{"formula": "Ca₂Zr₃O₈", "sg": "No. 12", "case": "ion: Ca, by: vacancy, directions: 1", "xc": "a search for hops corrected in HSE06 (with a learned potential, which alone relaxed some or all structures)", "HSE06 hybrid-functional diffusion barrier of calcium vacancies along the easiest route [eV]": 1.22}
{"formula": "Na2MnTiS4", "sg": "P2/m", "xc": "HSE06 hybrid DFT", "total magnetic moment per atom [μB per atom]": 0.00}
{"formula": "AgCrSe₂", "sg": "No. 160", "xc": "r2SCAN meta-GGA", "shear modulus μ [GPa]": 26, "Young's modulus [GPa]": 69}
{"formula": "CsPt₂S₃", "sg": "No. 166", "xc": "r²SCAN+rVV10", "reaction energy for loss of solid sulfur [eV per S atom]": 0.91, "mass of sulfur liberated in step 1 relative to initial sample mass [%]": 2.6}
{"formula": "α-Si₃N₄", "xc": "r²SCAN+rVV10", "ΔEf [eV atom⁻¹]": -1.34, "expt.": "formation enthalpy = -828.9 kJ/mol (α)"}
{"formula": "Hf5TaOs4", "sg": "P4/mmm", "xc": "r2SCAN meta-GGA", "total magnetic moment per atom [μB per atom]": 0.00}
{"formula": "GeTe (100)", "sg": "No. 62", "xc": "r²SCAN+rVV10", "surface energy γ [J/m²]": 0.23}
{"formula": "MgMo₃S₄", "sg": "No. 2", "xc": "HSE06 hybrid DFT", "calculated Eg [eV]": 1.86}